Crystal, Case, Theory, Remark, Core-level O 1s binding-energy shift (relative to O bonded to Mo in gaseous MoO2Cl2) [eV], Initial-state part of the O 1s shift (relative to O bonded to Mo in gaseous MoO2Cl2) [eV], Final-state (screening) part of the O 1s shift (relative to O bonded to Mo in gaseous MoO2Cl2) [eV]
bare a-InGaZnO₄ surface, "O atom (in ClMoO2; bonded to Mo, and to Ga of the surface) of reacted MoO2Cl2 (split into ClMoO2 (on Ga and O) and Cl (on Zn)), surface coverage 0.86 nm⁻²", r²SCAN ΔSCF on r²SCAN+rVV10 geometries, "not checked against measurements; one small patch, and a learned potential made the glass; other products may be lower", -0.34, 0.83, -1.17